Q: What does r2SCAN give for L10 FeNi?
A: The enthalpy of formation is -0.10 eV per atom.

Q: What does SevenNet-0 (machine-learned potential) give for Li2TaPO6 (space group R-3)?
A: The isotropic shear modulus μ (Hill approximation) is 114.0 GPa, the Young's modulus E in the Hill approximation is 286.4 GPa, the elastic stiffness c11 is 334.1 GPa, the elastic stiffness c12 is 83.47 GPa, the elastic stiffness c13 is 150.8 GPa and the elastic stiffness c33 is 334.8 GPa.